Calculated properties

rev-vdW-DF2 run on Ti(C6H6)2* on Si-terminated TiSi2(021) (C49 phase, cell with a < c < b) (remark: this method missed its lab check on binding energies) finished: Gibbs free energy change on adsorption (harmonic) at 200 °C and 10 Pa = 0.44 eV, Gibbs free energy change on adsorption (harmonic) at 300 °C and 10 Pa = 0.69 eV, Gibbs free energy change on adsorption (harmonic) at 400 °C and 10 Pa = 0.95 eV
r2SCAN-D4//ωB97X-D3(BJ) run on dissociative electron ionisation of an isolated WO2Br2 molecule into WO2Br⁺, atomic bromine and 2 outgoing electrons (remark: not checked against measurements) finished: 0 K thermochemical limit for the reaction = 13.38 eV